## gas-phase DEA reaction GeF2(NH2)2 + e⁻ → GeF(NH2)2 + F⁻
B2GP-PLYP-D3(BJ)//ωB97X-D3(BJ) results
remark: not checked against measurements
thermochemical threshold at 0 K: 2.22 eV

## α-cristobalite SiO2(101) with 4.9 single silanols per nm², reaction O-MoCl2(OH)2* + H2O → O-MoCl(OH)3* + HCl (co-reactant's ligand exchange; following O-H* + MoCl5 → O-MoCl4* + HCl and then O-MoCl4* + H2O → O-MoCl3(OH)* + HCl and then O-MoCl3(OH)* + H2O → O-MoCl2(OH)2* + HCl; the grafted Mo is bonded to one O of the surface), 1.63 nm² cell
transition-state theory on rev-vdW-DF2//r2SCAN+rVV10 results
remark: r2SCAN+rVV10 missed its lab check on barriers; a lower path may exist; other bonds change too; the products lie above the transition state
log10[k(300 °C)/s⁻¹], starting from the adsorbed state: 7.2
log10[k(400 °C)/s⁻¹], starting from the adsorbed state: 8.0

## the reaction MoO2(NH3)Br* → MoO2(HBr)(NH2)* on Mo/N-terminated β-Mo2N(001)
r2SCAN+rVV10//rev-vdW-DF2 results
remark: the same calculation in rev-vdW-DF2 missed its lab check; only an estimate, as no saddle converged
E_TS − E_IS, with the adsorbed reactant as initial state: 4.19 eV

## the reaction SiClI* → SiCl* + I* on Si-terminated Mo3Si(110)
harmonic transition-state theory on r2SCAN+rVV10//rev-vdW-DF2 results
remark: the same calculation in rev-vdW-DF2 missed its lab check on barriers
log10 of the forward rate constant in s⁻¹ at 200 °C: 10.8
log10 of the forward rate constant in s⁻¹ at 300 °C: 11.2
log10 of the forward rate constant in s⁻¹ at 400 °C: 11.4
log10 k_b (s⁻¹ per site, unit coverages) at 300 °C: 9.4

## the gas-phase dissociative electron attachment e⁻ + Si2H3 → SiH2⁻ + SiH, parent molecule: disilenyl radical
r2SCAN-D4//ωB97X-D3(BJ) results
remark: not checked against measurements
thermochemical threshold at 0 K: 1.41 eV

## Al-terminated θ-CuAl2(110) / 4 atomic planes of bcc Mo(110) / Al-terminated θ-CuAl2(110) junction, films in order from the bottom, supercell of 5/15/5 surface cells, strained ≤ 3.6% to match, close-packed rows of each film at 2° then 2° to those of the film below
PBEsol + Landauer transport results
remark: the same calculation in r2SCAN missed its lab check on sharp joins of pure metals; an idealized interface; may not be converged
area-normalized resistance: 1.61 fΩ m²
average electron reflection coefficient: 59.5 %
G/A (Landauer): 0.3688 ×10¹⁵ S/m²

## GeIr (Pnma, No. 62), r2SCAN-relaxed structure, b < a < c
HSE06 + Boltzmann transport with a constant mean free path results
remark: not checked against measurements
relative resistivity change in a transverse magnetic field (orbital effect, averaged over three axes, B times mean free path of 100 T nm): 0.89 %
relative resistivity change in a transverse magnetic field (orbital effect, averaged over three axes, B times mean free path of 1000 T nm): 26 %
orbital LMR at B × MFP = 100 T nm (mean of three axes): 0.47 %
orbital LMR at B × MFP = 1000 T nm (mean of three axes): 14 %

## a (110) superlattice of perovskite SrTiO3 and LaAlO3, 2 and 2 cation planes in turn, stress-free, space group P2/m, pseudocubic axes a ≤ b
r2SCAN+rVV10 results
remark: not checked against measurements
lattice constant a: 3.835 Å
unit cell parameter b: 3.838 Å
length of lattice vector c: 3.846 Å
V_cell/Z: 56.61 Å^3
average cation–anion–cation bond angle between linked octahedra: 171.1 degrees

## C vacancy near the interface of SiO2 on the (0001) and (000-1) faces of 4H-SiC, 4H-SiC(000-1) C face against SiO2, interface 2, 0.6 Å into the 4H-SiC, 4 Si nearest neighbours
DFT-HSE06 results
remark: one site in one model; one charge is only metastable; this method missed its lab check
Fermi level above the 4H-SiC VBM at which charge states -1 and -2 have equal formation energy: 3.18 eV
E_CBM − ε(-1/-2) in 4H-SiC: -0.04 eV
thermodynamic charge-state transition energy (-1/-2) measured from the valence band top of amorphous SiO2: 5.53 eV
energy from the -1/-2 transition level up to the amorphous SiO2 CBM: 1.94 eV

## bare alpha-Al2O3 (0001), surface Al atom (bonded to 3 O, and to F of the adsorbate; 0.2 Å above the adsorbate-free surface's top heavy atom) beside intact adsorbed SF6, adsorbed at a surface density of 0.73 × 10¹⁴ per cm²
r2SCAN ΔSCF on r2SCAN+rVV10 geometries results
remark: its lab check passed, but had no case like this
XPS chemical shift of Al 2p3/2 from the substrate component: 0.36 eV
initial-state contribution to the substrate-referenced aluminum 2p3/2 binding-energy shift: -0.11 eV
core-hole screening contribution to the Al 2p3/2 BE shift relative to the substrate signal: 0.47 eV

## an extra Be atom in amorphous Si3N4, charge 0, mean over cells' lowest sites
DFT-r2SCAN results
remark: not checked against measurements; a learned potential made the glass; the guest binds to a flaw of the glass in some cells
heat of solution relative to bulk Be: -0.52 eV
solution energy relative to a free Be atom: -4.32 eV

## zinc-blende GeSi, Ga-for-Ge substitution, ordered structure, -1 charge state
DFT-PBEsol results
d(Ga–Si) for the 4 closest Si atoms: 2.38 Å
Ga–Si bond-stretching force constant (4 nearest Si neighbours): 7.0 eV/Å²